Simulation summary

[SevenNet-0 (machine-learned potential)] NiMo2 [P-3m1]: lowest ω_opt(Γ) (< 0 if imaginary) = 53.34 cm^-1
[revTPSS] Ca5Ga2As6 [Pbam, #55] (remark: doubtful: it includes the strain energy of another functional's geometry): ΔE_f = -1.02 eV per atom